r2SCAN meta-GGA gives Cs4CdBi2 (space group R-3m) a density of 4.29 g/cm³, an E_compound − E_competing phases of -53 meV per atom and a cohesion energy of 1.72 eV/atom.
r2SCAN meta-GGA gives CsAu2 (space group Immm) an intermediate-to-maximum principal plasma frequency ratio of 0.86, a solar absorption efficiency of a flat surface of 54 %, a −Re(ε)/Im(ε) at a wavelength of 1550 nm of 2.48, an optical reflectance for 1550 nm light of 70 % and a polarised reflectance contrast ΔR at 1550 nm of 69 points.
Boltzmann equation in r2SCAN predicts that ZnGa2GeN4 (space group Pmc21) has a r2SCAN BTE coherent share of κ_lat at 300 K of 0.79 %, an anisotropy factor κ_lat(max)/κ_lat(min) at T = 300 K from the BTE with the r2SCAN meta-GGA of 1.02, a 300 K lattice thermal conductivity (LTC) in the lowest-κ direction from r2SCAN Boltzmann transport calculations of 72.49 W/m·K, a mean fractional phonon linewidth at T = 300 K from r²SCAN Boltzmann transport calculations of 0.42 %, a κl,avg (300 K, phonon BTE, r2SCAN) of 73.41 W/m·K and an average lattice thermal conductivity at 300 K for a grain size of 20 nm (r2SCAN) of 7.6 W/m·K.
r2SCAN+rVV10 predicts that Cd2SiTe2Se2 (space group C2) has a mean atomic volume of 29 Å3/atom.
DFT-LDA predicts that Nb12SnGe3 (space group Fm-3) has a modulus of elasticity in shear of 67 GPa and a Young's modulus of elasticity of 179 GPa.
r2SCAN+U gives Ti2O3 (space group Pca21) (remark: the magnetic order is undecided) a net magnetization of 0.0 μB/atom.
r2SCAN meta-GGA predicts that antiperovskite MgNi3C (remark: the magnetic order is undecided) has a net magnetization of 0.1 μB/atom.
HSE06 hybrid DFT predicts that LaGeAsO6 (space group P312) has a mean atomic volume of 12 Å3/atom.
r2SCAN meta-GGA predicts that the (001) surface of LuYCo4 (space group Immm) has a surface formation energy of 1.9 J/m2.
DFT (PBEsol) predicts that cubic CdO2 (space group Pa-3) has a mean atomic volume of 12 Å3/atom.
HSE06 hybrid DFT gives BaYbHf2O6 (space group Pmn21) a calculated energy gap of 2.3 eV.
r2SCAN meta-GGA gives VO2 (space group P-3m1) a density of 4.08 g/cm³, an E_compound − E_competing phases of 216 meV per atom, a cohesion energy of 5.87 eV/atom and a total DOS at the Fermi energy of 0.58 per eV per atom. In experiments on VO2 (P21/c), the density is 4.65 g/cm³. In experiments on VO2 (monoclinic, P21/c), the cohesive energy is 5.9241 eV per atom (0 K).